Relaxed structures from a DFT study of Ni substituting for Ru at the coincidence interface of RuAl(110) with Ta-terminated WC-type TaN(0001)

They can include metastable forms and reference structures, such as a clean host or a free molecule. Learned potentials proposed many of the starting structures, and made any amorphous part.

A periodic cell (Al72N60NiRu71Ta80), relaxed in r2SCAN with the first 64 atoms held:
284
Lattice="5.9655 8.4365 0 -11.931 8.4365 0 0.6049 -0.4314 24.0188" pbc="T T T"
Ru -0.198 3.877 0.05
Ru 2.674 3.873 0.046
Ru -9.371 7.977 0.029
Ru 2.785 8.096 0.05
Ru 5.657 8.091 0.046
Ru -6.388 12.195 0.029
Ru -3.021 3.96 0.136
Ru -6.536 7.944 0.085
Ru -0.039 8.178 0.136
Ru -3.553 12.163 0.085
Al -7.869 5.762 0.229
Al -4.887 9.981 0.229
Al 1.196 1.733 0.281
Al -4.742 5.963 0.293
Al 4.179 5.951 0.281
Al -1.648 6.105 0.28
Al -1.759 10.181 0.293
Al 1.334 10.323 0.28
Al -1.744 1.773 0.514
Al 1.239 5.992 0.514
Al -7.832 10.123 0.498
Al -4.849 14.341 0.498
N -7.121 5.087 20.329
N -4.138 9.305 20.329
N 0.288 2.91 20.411
N 2.993 4.179 20.408
N -2.124 4.574 20.388
N 0.577 5.854 20.417
N -4.454 6.329 20.361
N -9.497 6.762 20.38
N 3.271 7.128 20.411
N -1.829 7.568 20.38
N -6.803 8.029 20.374
N 5.976 8.397 20.408
N 0.858 8.792 20.388
N -9.223 9.69 20.395
N 3.56 10.072 20.417
N -1.472 10.547 20.361
N -6.514 10.981 20.38
N 1.154 11.786 20.38
N -3.82 12.247 20.374
N -6.24 13.908 20.395
Ta -5.48 4.962 21.841
Ta -7.744 6.663 21.811
Ta -5.074 7.925 21.828
Ta -2.498 9.18 21.841
Ta -4.761 10.881 21.811
Ta -2.091 12.143 21.828
Ta -0.699 1.495 21.908
Ta 2.005 2.802 21.868
Ta -3.192 3.158 21.86
Ta -0.463 4.375 21.855
Ta 2.284 5.713 21.908
Ta -2.798 6.119 21.855
Ta 4.987 7.02 21.868
Ta -0.21 7.376 21.86
Ta -10.173 8.265 21.854
Ta 2.52 8.593 21.855
Ta -7.499 9.578 21.879
Ta 0.185 10.337 21.855
Ta -7.19 12.484 21.854
Ta -4.517 13.796 21.879
Ru -2.602 7.623 24.012
Ru 0.381 11.841 24.012
Al -4.742 3.881 2.29
Ru -6.283 5.933 2.283
Ru -3.244 5.973 2.321
Al -10.755 8.016 2.334
Al -4.773 8.024 2.266
Al -1.76 8.1 2.292
Ru -6.265 10.117 2.337
Ru -3.301 10.154 2.285
Ru -0.261 10.19 2.321
Al -7.776 12.235 2.337
Al -1.795 12.241 2.272
Ru -3.282 14.335 2.336
Ru -0.245 1.739 2.413
Al -1.721 3.862 2.391
Al 1.21 3.879 2.36
Ru -0.29 5.99 2.386
Ru 2.737 5.954 2.413
Al -7.82 8.031 2.361
Al 1.261 8.079 2.392
Al 4.188 8.096 2.353
Ru -9.31 10.163 2.39
Ru 2.692 10.207 2.386
Al -4.834 12.249 2.365
Ru -6.326 14.381 2.392
Al -7.751 5.934 4.449
Al -4.773 5.941 4.436
Ru -9.263 8.044 4.44
Ru -6.25 8.038 4.403
Ru -3.277 8.052 4.417
Al -1.791 10.163 4.434
Ru -6.28 12.263 4.438
Ru -3.273 12.26 4.418
Ru -0.293 12.27 4.414
Al -1.779 1.746 4.514
Al 1.192 1.737 4.544
Ru 2.689 3.837 4.468
Ru -3.273 3.852 4.452
Ru -0.291 3.858 4.482
Al -1.786 5.961 4.505
Al 1.206 5.961 4.513
Al 4.17 5.953 4.541
Ru -0.29 8.07 4.455
Ru 2.691 8.076 4.483
Ru 5.667 8.06 4.452
Al -7.756 10.149 4.466
Al -4.77 10.153 4.452
Al 1.197 10.179 4.504
Al -4.771 14.369 4.467
Al -7.743 8.044 6.473
Al -4.789 8.04 6.534
Al -10.734 8.066 6.534
Al -4.769 12.269 6.494
Al -1.796 12.26 6.533
Ru -0.299 1.746 6.621
Al -4.772 3.826 6.55
Al 1.202 3.843 6.572
Al -1.794 3.85 6.603
Ru -6.277 5.927 6.557
Ru -3.292 5.939 6.589
Ru -0.29 5.955 6.625
Ru 2.68 5.965 6.623
Al -1.79 8.042 6.556
Al 1.19 8.07 6.61
Al 4.183 8.07 6.568
Ru -9.219 10.14 6.61
Ru -3.29 10.145 6.556
Ru -6.268 10.155 6.569
Ru -0.309 10.156 6.59
Ru 2.691 10.177 6.625
Al -7.749 12.283 6.557
Ru -6.238 14.396 6.586
Ru -3.274 14.398 6.584
Al -4.855 5.921 8.646
Ni -9.191 8.05 8.596
Ru -6.394 8.044 8.637
Al -1.866 10.132 8.649
Ru -6.212 12.273 8.632
Ru -3.342 12.267 8.633
Al 1.254 1.765 8.658
Ru -3.309 3.833 8.744
Ru -0.273 3.876 8.722
Ru 2.691 3.87 8.678
Al -7.767 5.89 8.678
Al -1.808 5.923 8.745
Al 4.249 5.97 8.665
Ru -3.306 8.005 8.671
Ru -0.328 8.05 8.747
Ru 2.727 8.086 8.727
Ru 5.72 8.092 8.662
Al -4.796 10.118 8.672
Al 1.187 10.13 8.747
Al -7.736 10.209 8.694
Ru -0.3 12.215 8.67
Al -4.748 14.407 8.68
Al -1.762 1.772 8.759
Al 1.217 5.996 8.763
Al -4.872 8.011 10.506
Al -10.652 8.101 10.501
Al -1.861 12.223 10.515
Al -7.708 12.321 10.536
Al -1.767 3.858 10.744
Al 1.217 8.078 10.74
Al -4.772 12.272 10.745
Al -4.891 3.646 10.789
Al 1.316 4 10.765
Al -1.921 7.869 10.784
Al -7.763 8.058 10.753
Al 4.327 8.208 10.759
Ru -0.039 1.84 10.901
Ru -3.566 5.839 10.928
Ru 2.942 6.071 10.913
Ru -0.578 10.051 10.932
Ru -6.398 5.864 10.986
Ru -0.237 5.951 11.042
Ru -3.414 10.077 10.988
Ru -9.162 10.192 10.974
Ru -6.284 10.193 10.978
Ru 2.761 10.158 11.041
Ru -6.15 14.43 10.982
Ru -3.293 14.421 10.96
Ta -5.109 7.896 13.147
Ta -10.243 8.251 13.138
Ta -2.127 12.113 13.15
Ta -0.802 1.471 13.204
Ta 1.934 2.694 13.198
Ta -3.091 3.266 13.209
Ta -0.409 4.423 13.206
Ta -5.353 4.971 13.22
Ta 2.184 5.685 13.211
Ta -2.685 6.224 13.205
Ta -7.783 6.582 13.184
Ta 4.907 6.911 13.206
Ta -0.107 7.481 13.209
Ta 2.573 8.643 13.203
Ta -2.373 9.19 13.221
Ta -7.539 9.565 13.179
Ta 0.299 10.443 13.207
Ta -4.801 10.805 13.182
Ta -7.255 12.477 13.155
Ta -4.55 13.779 13.174
N -7.106 5.08 14.647
N -6.832 8.013 14.635
N 5.949 8.388 14.644
N -4.124 9.298 14.648
N -9.254 9.667 14.642
N -6.547 10.94 14.638
N -3.85 12.231 14.638
N -6.269 13.887 14.646
N -3.565 15.158 14.635
N 0.265 2.882 14.675
N -4.733 3.391 14.709
N 2.967 4.171 14.652
N -2.066 4.629 14.689
N 0.558 5.87 14.682
N -4.413 6.34 14.654
N 3.246 7.101 14.678
N -1.751 7.608 14.708
N 0.916 8.847 14.69
N 3.541 10.088 14.68
N -1.43 10.558 14.655
Ta -0.704 1.502 16.094
Ta 1.982 2.775 16.084
Ta -3.069 3.216 16.1
Ta -0.397 4.461 16.099
Ta -5.442 4.926 16.086
Ta 2.278 5.72 16.098
Ta -2.76 6.183 16.092
Ta -7.835 6.609 16.064
Ta 4.965 6.994 16.085
Ta -0.087 7.434 16.1
Ta -5.143 7.881 16.054
Ta -10.242 8.265 16.058
Ta 2.585 8.68 16.099
Ta -2.459 9.144 16.086
Ta -7.546 9.546 16.068
Ta 0.223 10.401 16.093
Ta -4.852 10.827 16.064
Ta -2.16 12.099 16.055
Ta -7.258 12.484 16.063
Ta -4.563 13.764 16.067
N 0.296 2.91 17.539
N 2.986 4.185 17.532
N -2.082 4.613 17.537
N -7.14 5.061 17.503
N 0.598 5.867 17.542
N -4.456 6.33 17.514
N -9.534 6.738 17.509
N 3.278 7.129 17.54
N -1.778 7.579 17.53
N -6.838 8.018 17.505
N 5.97 8.404 17.53
N 0.9 8.831 17.537
N -4.158 9.279 17.503
N -9.236 9.677 17.519
N 3.581 10.086 17.541
N -1.473 10.548 17.515
N -6.551 10.956 17.51
N 1.205 11.797 17.531
N -3.855 12.236 17.505
N -6.253 13.895 17.52
Ta -7.831 6.616 18.939
Ta -5.144 7.881 18.942
Ta -4.848 10.834 18.939
Ta -2.162 12.099 18.942
Ta -0.7 1.505 18.994
Ta 1.992 2.781 18.974
Ta -3.088 3.194 18.977
Ta -0.404 4.459 18.982
Ta -5.451 4.919 18.953
Ta 2.282 5.724 18.995
Ta -2.779 6.162 18.966
Ta 4.975 7 18.975
Ta -0.105 7.412 18.977
Ta -10.228 8.283 18.962
Ta 2.578 8.678 18.982
Ta -2.468 9.137 18.953
Ta -7.534 9.562 18.967
Ta 0.204 10.38 18.966
Ta -7.245 12.502 18.963
Ta -4.551 13.78 18.967

A periodic cell (Al72N60NiRu71Ta80), relaxed in r2SCAN with the first 64 atoms held:
284
Lattice="5.9655 8.4365 0 -11.931 8.4365 0 0.6049 -0.4314 24.0188" pbc="T T T"
Ru -0.198 3.877 0.05
Ru 2.674 3.873 0.046
Ru -9.371 7.977 0.029
Ru 2.785 8.096 0.05
Ru 5.657 8.091 0.046
Ru -6.388 12.195 0.029
Ru -3.021 3.96 0.136
Ru -6.536 7.944 0.085
Ru -0.039 8.178 0.136
Ru -3.553 12.163 0.085
Al -7.869 5.762 0.229
Al -4.887 9.981 0.229
Al 1.196 1.733 0.281
Al -4.742 5.963 0.293
Al 4.179 5.951 0.281
Al -1.648 6.105 0.28
Al -1.759 10.181 0.293
Al 1.334 10.323 0.28
Al -1.744 1.773 0.514
Al 1.239 5.992 0.514
Al -7.832 10.123 0.498
Al -4.849 14.341 0.498
N -7.121 5.087 20.329
N -4.138 9.305 20.329
N 0.288 2.91 20.411
N 2.993 4.179 20.408
N -2.124 4.574 20.388
N 0.577 5.854 20.417
N -4.454 6.329 20.361
N -9.497 6.762 20.38
N 3.271 7.128 20.411
N -1.829 7.568 20.38
N -6.803 8.029 20.374
N 5.976 8.397 20.408
N 0.858 8.792 20.388
N -9.223 9.69 20.395
N 3.56 10.072 20.417
N -1.472 10.547 20.361
N -6.514 10.981 20.38
N 1.154 11.786 20.38
N -3.82 12.247 20.374
N -6.24 13.908 20.395
Ta -5.48 4.962 21.841
Ta -7.744 6.663 21.811
Ta -5.074 7.925 21.828
Ta -2.498 9.18 21.841
Ta -4.761 10.881 21.811
Ta -2.091 12.143 21.828
Ta -0.699 1.495 21.908
Ta 2.005 2.802 21.868
Ta -3.192 3.158 21.86
Ta -0.463 4.375 21.855
Ta 2.284 5.713 21.908
Ta -2.798 6.119 21.855
Ta 4.987 7.02 21.868
Ta -0.21 7.376 21.86
Ta -10.173 8.265 21.854
Ta 2.52 8.593 21.855
Ta -7.499 9.578 21.879
Ta 0.185 10.337 21.855
Ta -7.19 12.484 21.854
Ta -4.517 13.796 21.879
Ru -2.602 7.623 24.012
Ru 0.381 11.841 24.012
Al -4.739 3.882 2.292
Ru -6.28 5.934 2.282
Ru -3.24 5.974 2.321
Al -10.756 8.017 2.332
Al -4.776 8.024 2.268
Al -1.751 8.102 2.285
Ru -6.261 10.117 2.336
Ru -3.298 10.152 2.284
Ru -0.257 10.195 2.322
Al -7.769 12.236 2.337
Al -1.789 12.242 2.273
Ru -3.278 14.336 2.336
Ru -0.241 1.74 2.411
Al -1.717 3.863 2.39
Al 1.214 3.881 2.357
Ru -0.286 5.99 2.386
Ru 2.74 5.959 2.412
Al -7.813 8.031 2.363
Al 1.266 8.083 2.391
Al 4.197 8.098 2.36
Ru -9.306 10.164 2.392
Ru 2.697 10.208 2.386
Al -4.832 12.249 2.366
Ru -6.323 14.379 2.394
Al -4.766 5.947 4.438
Ru -9.262 8.046 4.431
Ru -6.249 8.039 4.415
Ru -3.262 8.055 4.402
Al -1.778 10.166 4.435
Ru -6.274 12.26 4.443
Ru -3.266 12.256 4.414
Ru -0.284 12.278 4.418
Al -1.77 1.747 4.514
Al 1.198 1.742 4.542
Ru 2.697 3.845 4.462
Ru -3.265 3.854 4.453
Ru -0.283 3.861 4.48
Al -7.745 5.934 4.45
Al -1.777 5.963 4.505
Al 1.212 5.965 4.514
Al 4.181 5.957 4.54
Ru -0.281 8.072 4.453
Ru 2.7 8.079 4.483
Ru 5.681 8.062 4.465
Al -7.748 10.15 4.464
Al -4.765 10.15 4.453
Al 1.203 10.184 4.503
Al -4.764 14.365 4.466
Al -7.753 8.048 6.478
Al -4.756 8.043 6.503
Al -1.782 8.046 6.548
Al -4.766 12.258 6.494
Al -1.776 12.262 6.53
Ru -0.289 1.75 6.622
Al -4.767 3.835 6.551
Al -1.781 3.854 6.603
Al 1.207 3.854 6.569
Ru -3.281 5.942 6.587
Ru -6.267 5.96 6.578
Ru -0.281 5.961 6.626
Ru 2.693 5.969 6.622
Al -10.703 8.071 6.56
Al 1.2 8.072 6.609
Al 4.191 8.074 6.576
Ru -6.258 10.127 6.587
Ru -3.279 10.145 6.556
Ru -9.206 10.178 6.587
Ru -0.295 10.159 6.59
Ru 2.701 10.183 6.624
Al -7.729 12.287 6.559
Ru -6.227 14.396 6.587
Ru -3.263 14.371 6.568
Al -4.825 5.905 8.636
Ni -6.309 8.049 8.585
Ru -9.11 8.056 8.641
Al -1.854 10.136 8.645
Ru -6.196 12.27 8.642
Ru -3.325 12.265 8.623
Al 1.284 1.749 8.662
Ru -3.292 3.827 8.739
Ru -0.257 3.87 8.727
Ru 2.701 3.885 8.67
Al -7.751 5.898 8.68
Al -1.797 5.92 8.743
Al 4.26 5.975 8.665
Ru -3.324 8.007 8.663
Ru -0.329 8.052 8.744
Ru 2.728 8.09 8.729
Ru 5.706 8.096 8.672
Al -4.773 10.136 8.665
Al 1.19 10.133 8.746
Al -7.721 10.211 8.692
Ru -0.29 12.23 8.678
Al -4.727 14.422 8.687
Al -1.75 1.77 8.76
Al 1.222 6 8.762
Al -4.884 8.014 10.484
Al -10.657 8.101 10.523
Al -1.856 12.228 10.517
Al -7.705 12.328 10.532
Al -1.766 3.863 10.744
Al -7.712 8.06 10.748
Al 1.214 8.081 10.739
Al -4.734 12.283 10.745
Al -4.866 3.642 10.785
Al 1.341 4.001 10.77
Al -1.913 7.872 10.779
Al 4.337 8.214 10.765
Ru -0.028 1.855 10.914
Ru -3.559 5.852 10.912
Ru 2.948 6.083 10.917
Ru -0.572 10.057 10.926
Ru -6.359 5.862 10.977
Ru -0.229 5.95 11.04
Ru -3.408 10.067 10.974
Ru -9.127 10.198 10.986
Ru -6.254 10.201 10.969
Ru 2.768 10.157 11.042
Ru -6.146 14.421 10.992
Ru -3.262 14.421 10.977
Ta -5.122 7.895 13.135
Ta -0.806 1.469 13.207
Ta 1.922 2.692 13.208
Ta -3.094 3.266 13.209
Ta -0.414 4.422 13.204
Ta -5.369 4.97 13.212
Ta 2.179 5.686 13.211
Ta -2.691 6.223 13.2
Ta -7.793 6.59 13.182
Ta 4.902 6.909 13.21
Ta -0.111 7.48 13.207
Ta -10.248 8.253 13.15
Ta 2.569 8.642 13.203
Ta -2.383 9.187 13.216
Ta -7.547 9.557 13.179
Ta 0.291 10.443 13.205
Ta -4.812 10.805 13.181
Ta -2.145 12.104 13.151
Ta -7.269 12.473 13.153
Ta -4.561 13.777 13.179
N -7.115 5.078 14.645
N -4.421 6.339 14.647
N -6.839 8.013 14.637
N 5.943 8.387 14.65
N -4.132 9.296 14.643
N -9.258 9.667 14.648
N -6.554 10.938 14.638
N -3.857 12.23 14.64
N -6.276 13.885 14.648
N -3.57 15.156 14.638
N 0.258 2.882 14.678
N -4.739 3.39 14.706
N 2.961 4.169 14.652
N -2.072 4.628 14.689
N 0.553 5.869 14.682
N 3.241 7.1 14.679
N -1.757 7.606 14.704
N 0.911 8.847 14.688
N 3.536 10.087 14.681
N -1.438 10.555 14.654
Ta -0.709 1.501 16.097
Ta 1.978 2.775 16.087
Ta -3.074 3.216 16.099
Ta -0.402 4.461 16.099
Ta -5.447 4.925 16.082
Ta 2.274 5.72 16.098
Ta -2.765 6.182 16.089
Ta -7.839 6.608 16.064
Ta 4.96 6.993 16.087
Ta -0.091 7.434 16.099
Ta -5.147 7.88 16.051
Ta -10.246 8.265 16.062
Ta 2.58 8.679 16.099
Ta -2.464 9.143 16.083
Ta -7.55 9.545 16.069
Ta 0.218 10.4 16.091
Ta -4.857 10.826 16.064
Ta -2.164 12.098 16.055
Ta -7.263 12.483 16.063
Ta -4.568 13.763 16.07
N 0.292 2.91 17.54
N 2.984 4.185 17.533
N -2.086 4.613 17.536
N -7.143 5.061 17.503
N 0.595 5.867 17.542
N -4.459 6.329 17.512
N 3.275 7.128 17.541
N -1.782 7.578 17.529
N -6.84 8.017 17.505
N 5.966 8.403 17.532
N 0.897 8.831 17.536
N -4.161 9.278 17.502
N -9.239 9.676 17.521
N 3.578 10.085 17.542
N -1.476 10.547 17.514
N -6.554 10.956 17.511
N 1.201 11.797 17.529
N -3.858 12.235 17.505
N -6.256 13.895 17.521
N -3.571 15.174 17.511
Ta -7.832 6.616 18.939
Ta -5.146 7.88 18.941
Ta -4.85 10.834 18.939
Ta -2.163 12.099 18.942
Ta -0.702 1.505 18.995
Ta 1.991 2.781 18.976
Ta -3.09 3.194 18.976
Ta -0.407 4.459 18.982
Ta -5.452 4.919 18.952
Ta 2.28 5.724 18.996
Ta -2.781 6.162 18.965
Ta 4.973 7 18.976
Ta -0.107 7.412 18.976
Ta -10.23 8.283 18.964
Ta 2.576 8.678 18.982
Ta -2.47 9.137 18.952
Ta -7.535 9.562 18.968
Ta 0.202 10.38 18.965
Ta -7.247 12.501 18.964
Ta -4.553 13.78 18.968

A periodic cell (Al72N60NiRu71Ta80), relaxed in r2SCAN with the first 64 atoms held:
284
Lattice="5.9655 8.4365 0 -11.931 8.4365 0 0.6049 -0.4314 24.0188" pbc="T T T"
Ru -0.198 3.877 0.05
Ru 2.674 3.873 0.046
Ru -9.371 7.977 0.029
Ru 2.785 8.096 0.05
Ru 5.657 8.091 0.046
Ru -6.388 12.195 0.029
Ru -3.021 3.96 0.136
Ru -6.536 7.944 0.085
Ru -0.039 8.178 0.136
Ru -3.553 12.163 0.085
Al -7.869 5.762 0.229
Al -4.887 9.981 0.229
Al 1.196 1.733 0.281
Al -4.742 5.963 0.293
Al 4.179 5.951 0.281
Al -1.648 6.105 0.28
Al -1.759 10.181 0.293
Al 1.334 10.323 0.28
Al -1.744 1.773 0.514
Al 1.239 5.992 0.514
Al -7.832 10.123 0.498
Al -4.849 14.341 0.498
N -7.121 5.087 20.329
N -4.138 9.305 20.329
N 0.288 2.91 20.411
N 2.993 4.179 20.408
N -2.124 4.574 20.388
N 0.577 5.854 20.417
N -4.454 6.329 20.361
N -9.497 6.762 20.38
N 3.271 7.128 20.411
N -1.829 7.568 20.38
N -6.803 8.029 20.374
N 5.976 8.397 20.408
N 0.858 8.792 20.388
N -9.223 9.69 20.395
N 3.56 10.072 20.417
N -1.472 10.547 20.361
N -6.514 10.981 20.38
N 1.154 11.786 20.38
N -3.82 12.247 20.374
N -6.24 13.908 20.395
Ta -5.48 4.962 21.841
Ta -7.744 6.663 21.811
Ta -5.074 7.925 21.828
Ta -2.498 9.18 21.841
Ta -4.761 10.881 21.811
Ta -2.091 12.143 21.828
Ta -0.699 1.495 21.908
Ta 2.005 2.802 21.868
Ta -3.192 3.158 21.86
Ta -0.463 4.375 21.855
Ta 2.284 5.713 21.908
Ta -2.798 6.119 21.855
Ta 4.987 7.02 21.868
Ta -0.21 7.376 21.86
Ta -10.173 8.265 21.854
Ta 2.52 8.593 21.855
Ta -7.499 9.578 21.879
Ta 0.185 10.337 21.855
Ta -7.19 12.484 21.854
Ta -4.517 13.796 21.879
Ru -2.602 7.623 24.012
Ru 0.381 11.841 24.012
Al -4.743 3.883 2.286
Ru -6.283 5.935 2.283
Ru -3.243 5.975 2.322
Al -10.758 8.02 2.336
Al -4.776 8.025 2.27
Al -1.756 8.102 2.291
Ru -6.264 10.12 2.337
Ru -3.301 10.154 2.283
Ru -0.26 10.192 2.322
Al -7.77 12.239 2.331
Al -1.794 12.243 2.27
Ru -3.281 14.337 2.337
Ru -0.245 1.741 2.41
Al -1.719 3.864 2.39
Al 1.208 3.882 2.357
Ru -0.289 5.991 2.385
Ru 2.737 5.96 2.412
Al -7.818 8.032 2.362
Al 1.26 8.083 2.392
Al 4.193 8.1 2.359
Ru -9.309 10.166 2.392
Ru 2.694 10.21 2.387
Al -4.836 12.252 2.364
Ru -6.326 14.387 2.392
Ru -3.276 3.855 4.445
Al -7.753 5.937 4.449
Al -4.769 5.948 4.436
Ru -9.265 8.049 4.437
Ru -6.254 8.042 4.411
Ru -3.272 8.056 4.414
Al -4.769 10.154 4.449
Al -1.785 10.163 4.433
Ru -6.282 12.267 4.441
Ru -3.271 12.259 4.414
Ru -0.292 12.275 4.413
Al 1.189 1.746 4.542
Al -1.776 1.751 4.519
Ru 2.696 3.848 4.453
Ru -0.289 3.863 4.484
Al -1.781 5.963 4.509
Al 1.204 5.966 4.517
Al 4.174 5.965 4.542
Ru -0.289 8.069 4.457
Ru 2.694 8.081 4.481
Ru 5.674 8.068 4.465
Al -7.755 10.153 4.466
Al 1.197 10.181 4.506
Al -4.773 14.373 4.463
Al -4.769 3.832 6.548
Al -4.773 8.044 6.527
Al -7.756 8.053 6.49
Al -4.772 12.269 6.496
Al -1.788 12.264 6.534
Ru -0.295 1.783 6.645
Al -1.797 3.856 6.586
Al 1.21 3.857 6.553
Ru -6.27 5.933 6.553
Ru -3.284 5.94 6.593
Ru 2.68 5.974 6.625
Al -1.781 8.042 6.554
Al -10.728 8.081 6.557
Al 1.187 8.071 6.605
Al 4.183 8.083 6.567
Ru -3.284 10.149 6.552
Ru -9.226 10.185 6.587
Ru -6.262 10.16 6.565
Ru -0.305 10.16 6.59
Ru 2.694 10.186 6.63
Al -7.753 12.296 6.56
Ru -6.239 14.402 6.585
Ru -3.28 14.379 6.565
Ru -0.287 5.933 6.654
Al -4.838 5.927 8.644
Ru -9.19 8.052 8.635
Ru -6.324 8.052 8.623
Al -1.856 10.146 8.645
Ru -6.222 12.279 8.634
Ru -3.34 12.268 8.629
Al 1.268 1.738 8.668
Ru -3.265 3.843 8.737
Ni -0.261 3.88 8.709
Ru 2.637 3.882 8.684
Al -7.762 5.904 8.673
Al -1.797 5.936 8.741
Al 4.239 5.973 8.662
Ru -3.287 8.017 8.667
Ru -0.321 8.053 8.749
Ru 2.719 8.097 8.72
Ru 5.673 8.109 8.673
Al -4.786 10.133 8.672
Al 1.189 10.144 8.747
Al -7.741 10.206 8.688
Ru -0.288 12.229 8.676
Al -4.754 14.421 8.69
Al -1.767 1.78 8.756
Al 1.218 6.012 8.761
Al -4.849 8.022 10.511
Al -10.701 8.117 10.534
Al -1.861 12.239 10.513
Al -7.724 12.324 10.527
Al -1.764 3.885 10.738
Al -7.743 8.062 10.743
Al 1.224 8.102 10.737
Al -4.766 12.282 10.739
Al -4.875 3.659 10.782
Al 1.337 4.012 10.794
Al -1.912 7.882 10.78
Al 4.316 8.222 10.77
Ru -0.078 1.917 10.877
Ru -3.546 5.851 10.918
Ru 2.927 6.084 10.909
Ru -0.574 10.065 10.928
Ru -6.381 5.865 10.99
Ru -0.228 5.956 11.013
Ru -3.406 10.088 10.99
Ru -9.157 10.199 10.985
Ru -6.275 10.206 10.98
Ru 2.773 10.18 11.034
Ru -6.169 14.425 10.989
Ru -3.29 14.421 10.982
Ta -5.107 7.895 13.148
Ta -2.124 12.113 13.15
Ta -0.793 1.461 13.2
Ta 1.925 2.688 13.211
Ta -3.087 3.258 13.208
Ta -0.414 4.418 13.203
Ta -5.356 4.971 13.219
Ta 2.182 5.681 13.211
Ta -2.683 6.22 13.206
Ta -7.786 6.588 13.18
Ta 4.903 6.908 13.209
Ta -0.109 7.472 13.199
Ta -10.246 8.249 13.152
Ta 2.572 8.64 13.202
Ta -2.371 9.188 13.22
Ta -7.543 9.561 13.176
Ta 0.301 10.44 13.205
Ta -4.803 10.806 13.18
Ta -7.265 12.469 13.151
Ta -4.561 13.779 13.177
N -7.106 5.079 14.646
N -6.833 8.014 14.637
N -4.124 9.298 14.646
N -9.255 9.665 14.648
N -6.549 10.938 14.637
N -3.85 12.231 14.637
N -6.273 13.884 14.648
N -3.566 15.156 14.638
N 0.261 2.88 14.676
N -4.734 3.388 14.707
N 2.964 4.166 14.653
N -2.067 4.625 14.689
N 0.557 5.866 14.68
N -4.413 6.339 14.653
N 3.243 7.099 14.679
N -1.751 7.606 14.706
N 5.947 8.384 14.652
N 0.915 8.844 14.687
N 3.543 10.085 14.677
N -1.431 10.557 14.653
Ta -0.706 1.5 16.095
Ta 1.981 2.773 16.087
Ta -3.07 3.214 16.099
Ta -0.399 4.459 16.098
Ta -5.442 4.925 16.085
Ta 2.277 5.718 16.098
Ta -2.76 6.181 16.092
Ta -7.835 6.608 16.064
Ta 4.963 6.992 16.087
Ta -0.088 7.432 16.098
Ta -5.143 7.88 16.054
Ta -10.243 8.264 16.063
Ta 2.584 8.678 16.097
Ta -2.459 9.143 16.085
Ta -7.546 9.545 16.069
Ta 0.223 10.399 16.091
Ta -4.853 10.826 16.063
Ta -2.16 12.098 16.054
Ta -7.26 12.482 16.063
Ta -4.564 13.762 16.069
N 0.294 2.909 17.54
N 2.986 4.184 17.532
N -2.083 4.612 17.536
N -7.14 5.061 17.503
N 0.597 5.866 17.541
N -4.456 6.329 17.514
N 3.277 7.128 17.54
N -1.778 7.578 17.529
N -6.837 8.017 17.505
N 5.968 8.403 17.532
N 0.899 8.83 17.535
N -4.158 9.279 17.503
N -9.236 9.676 17.521
N 3.581 10.084 17.541
N -1.473 10.547 17.514
N -6.551 10.955 17.51
N 1.204 11.796 17.53
N -3.855 12.235 17.505
N -6.254 13.894 17.521
N -3.569 15.173 17.51
Ta -7.831 6.616 18.939
Ta -5.144 7.881 18.942
Ta -4.848 10.834 18.939
Ta -2.162 12.099 18.942
Ta -0.701 1.505 18.995
Ta 1.992 2.781 18.976
Ta -3.088 3.193 18.976
Ta -0.405 4.459 18.982
Ta -5.451 4.918 18.953
Ta 2.282 5.723 18.995
Ta -2.779 6.162 18.965
Ta 4.975 6.999 18.976
Ta -0.105 7.412 18.976
Ta -10.228 8.283 18.964
Ta 2.578 8.677 18.982
Ta -2.468 9.137 18.953
Ta -7.534 9.562 18.968
Ta 0.203 10.38 18.965
Ta -7.246 12.501 18.964
Ta -4.551 13.78 18.967
